Ba2ZrSnO6 (P4/mmm) by GGA-PBEsol → conduction-band effective mass 0.31 m_0
ordered Mg0.25Zn0.75O (#6), +1.5% biaxial strain in the (010) plane, other dimensions held by GGA-PBEsol → conduction-band effective mass 0.18 m_0
Be2S4SeZn3 (#160), +1.6% uniaxial strain along [11-20] by r²SCAN → conduction-band effective mass 0.44 m_0
SrPbHf2O6 (I4mm) by GGA-PBE → conduction-band effective mass 0.42 m_0
HfO6PbSr2 (#87), on the lattice of Sr2HfSnO6 by GGA-PBE → conduction-band effective mass 0.41 m_0
Al3GaIn2N6 (#8), -1.2% biaxial strain in the (001) plane by GGA-PBE → conduction-band effective mass 0.20 m_0
ordered Hf0.5Zr0.5NBr, 2D sheet, +6% uniaxial strain in its plane, at right angles to a shortest lattice vector, other dimensions held by GGA-PBE → conduction-band effective mass 0.63 m_0
InGa3Al2N6 (P3m1), +2% biaxial strain in the (11-20) plane by GGA-PBEsol → conduction-band effective mass 0.18 m_0
Mg2SnSiO6 (R3) by r²SCAN → conduction-band effective mass 0.40 m_0
Ba5O6Sn, 2D sheet by r²SCAN → conduction-band effective mass 1.03 m_0
Cd5PbS3Se3 (#8) by GGA-PBEsol → conduction-band effective mass 0.19 m_0
ordered Ge0.4Si0.6 (#44), -0.5% uniaxial strain along [001] by r²SCAN → conduction-band effective mass 0.27 m_0